First-principles data

compound & space group & system & theory & remark & E$_{vac}$ − E$_F$ [eV] \\
\hline
BSe & - & neutral B monovacancy in a sheet, 36-atom simulation cell & WC & doubtful & 5.15 \\
Ta$_3$Se$_4$ & P6$_3$/m, hexagonal & (0001) face, slab thickness = 8.5 Å & HSE06 hybrid DFT & - & 4.26 \\
ordered In$_{0.25}$Ga$_{0.75}$ & I4/mmm, tetragonal & (100) face, slab thickness = 8.1 Å & HSE06 hybrid DFT & - & 4.12 \\
YCuIn & P-62m, hexagonal & (10-10) face, slab thickness = 19.3 Å & HISS & - & 3.39 \\
LaAu$_3$Ge & Cm, monoclinic & (010) face, slab thickness = 9.7 Å & HSE06 hybrid DFT & - & 3.97 \\
YSc$_4$ & I4/mmm, tetragonal & (110) face, slab thickness = 9.3 Å & r2SCAN meta-GGA & - & 2.78 \\
Mo3CoNi2Si3 & Imm2 & (010) surface, 6.1 Å film & r2SCAN meta-GGA & - & 4.76 \\
NbPt$_3$ & - & (100) slab, thickness ~9 Å, Ni replacing the outermost Pt atoms & DFT (PBEsol) & - & 4.57 \\